DFT-HSE06 predicts that the CdZn2Se2Te(11-20) surface [P3m1] (8.4 Å thin film) has a specific surface energy of 0.26 J m⁻².
DFT-r2SCAN gives the (110) surface of Nb2MoZn [P4/mmm] (11.5 Å film) an average DOS within approximately ±0.2 eV of the Fermi level of 0.728 states/eV per atom.